{"compound": "Ti₃GeN", "space_group": "Cmcm, no. 63", "method": "r2SCAN", "r2SCAN λ⟨ω²⟩ with spin-orbit correction where applied [meV²]": 364, "logarithmic average phonon frequency ω_log in r2SCAN, including any spin-orbit correction [meV]": 27.7}
{"compound": "CrTiSbO₆", "space_group": "P4₂nm, no. 102", "system": "temperature: 300, grain: 50", "method": "Boltzmann equation in PET-OMat, on a structure that the potential relaxed and DFT didn't", "remark": "without scattering by spins", "isotropic average of the lattice thermal conductivity κ_l at 300 K from MLP-based BTE calculations [W/mK]": 15.03, "κ_L along the highest-κ_L direction (BTE, MLIP, 300 K) [W/mK]": 16.16, "lattice contribution to the thermal conductivity at 300 K, minimized over direction (Boltzmann equation, ML interatomic potential) [W/mK]": 14.46, "κ_L anisotropy (max/min) at 300 K from the phonon BTE with an ML potential": 1.12, "isotopically pure mean κ_L at 300 K (MLIP, BTE) [W/mK]": 15.12, "lattice thermal conductivity along the a axis at 300 K from the Boltzmann transport equation with a machine learning interatomic potential [W/mK]": 14.46}
{"compound": "MgZrBi", "space_group": "P4/nmm", "method": "r²SCAN+rVV10", "V/N [Å^3/atom]": 24.1}
{"compound": "Hf₄ZrN₄", "space_group": "I4/m, no. 87", "method": "r2SCAN", "ΔH_f [eV/atom]": -1.72}
{"compound": "AuAsO₄", "space_group": "C2/c, no. 15", "method": "HSE06", "theoretical band gap [eV]": 3.72}
{"compound": "CuCr2S4", "space_group": "Fd-3m", "system": "anion: S", "method": "r2SCAN", "energy change on hydrolysis to give H₂S [eV per H₂O]": -0.08}
{"compound": "Ag₂HgGeS₄", "space_group": "Pc, no. 7", "method": "r²SCAN+rVV10", "theoretical band gap [eV]": 0.86}
{"compound": "TiTc2Sb", "space_group": "Fm-3m", "method": "r²SCAN+rVV10", "V/N [Å^3/atom]": 15.5}
{"compound": "LaCu2In2", "space_group": "C2/m", "system": "start: r²SCAN", "method": "G0W0 from r²SCAN", "Fermi-level renormalisation factor Z from single-shot GW on r²SCAN": 0.72, "G0W0 band narrowing at the Fermi level (r2SCAN starting point) [%]": -7, "r2SCAN+G0W0 occupied QP bandwidth [eV]": 9.14}
{"compound": "Ca2AlTaO6", "space_group": "P21/c", "system": "(111) surface", "method": "r2SCAN", "surface energy [J/m²]": 1.60}
{"compound": "GeAs₄Se₇", "space_group": "P-3m1, no. 164", "method": "rev-vdW-DF2", "V/N [Å^3/atom]": 23.0}
{"compound": "YBi₃O₆", "space_group": "R-3, no. 148", "method": "r²SCAN with the gap of HSE06, with independent particles", "largest principal static electronic refractive index n(0)": 2.26, "WDD single-effective-oscillator energy E_o [eV]": 6.6}